Calculated properties

amorphous InGaZnO4 (cooled at 270 K/ps), O atom (neighbours Ga at 1.78 Å (which has 4 O), Ga at 1.79 Å (5 O)), defect-free, quenched sample 6, rearranged to a lower form, 1 eV broadening, energy scale calibrated to ZnO's measured peak by LAK with a full core hole on r²SCAN geometries (remark: not checked against measurements; a learned potential made the glass) -> peak cross-section of the O K-edge absorption (the only peak) 1.04 Mb